PBE run on Ru Σ7(21-30) with Cu finished: work of separation = 4.54 J m⁻², GB embrittlement potency = 0.819 eV per solute, E_seg (weakest-bound solute) = -0.789 eV, dilation perpendicular to the boundary plane = 0.596 Å
PBEsol rigid separation run on NbC gate on 2.8 nm HfO2 with a 0.6 nm SiO2 interfacial layer and 1 N in the oxygen plane finished: work of separation = 4.88 J m⁻²
DFT-PBEsol run on Ag–BeTe–Ge(110) junction with 3 atomic planes of BeTe finished: work of separation = 1.06 J m⁻²
PBEsol rigid separation run on TiN metal gate on 2.75 nm of HfO2 over 0.4 nm of SiO2 with 1 scandium atom(s) in the capping plane and with 3 oxygen-plane and 4 contact-plane sites vacant finished: work of separation = 8.79 J m⁻²
DFT-PBE run on MoC on 2.5 nm HfO2 and 0.7 nm SiO2, cap plane with 2 Sc, contact plane with 1 Nb finished: work of separation = 4.90 J m⁻²
PBEsol rigid separation run on TiC on 2.1 nm HfO2 and 0.7 nm SiO2, oxygen plane with 3 C, contact plane with 3 Hf and 1 Ta finished: work of separation = 9.25 J m⁻²
DFT-PBE run on Ti Σ7(21-30) with two Ni finished: work of separation = 3.40 J m⁻², ΔE_seg = -0.924 eV per solute, E_seg (weakest-bound solute) = -1.06 eV
PBE run on Cu Σ5(310) with B and Ti finished: work of separation = 3.25 J m⁻², ΔE_seg = -1.18 eV per solute, GB embrittlement potency = -0.680 eV per solute
DFT-PBE run on TaC electrode on a HfO2/SiO2 bilayer (2.75 nm/0.5 nm) with an oxygen plane containing 3 nitrogen and a contact plane containing 1 molybdenum and 3 ruthenium finished: work of separation = 4.91 J m⁻²
PBE run on silver Σ5(210) tilt boundary with boron and yttrium impurities finished: work of separation = 1.68 J m⁻², dilation perpendicular to the boundary plane = 1.01 Å
PBE run on Cu Σ5(100) twist with B finished: work of separation = 2.70 J m⁻², ΔE_seg = -1.59 eV per solute, E_seg (weakest-bound solute) = -1.59 eV, dilation perpendicular to the boundary plane = 0.426 Å
DFT-PBE run on Σ5(310) grain boundary in nickel with segregated boron finished: work of separation = 4.12 J m⁻², ΔE_seg = -1.50 eV per solute, GB embrittlement potency = -0.683 eV per solute, E_seg (weakest-bound solute) = -1.50 eV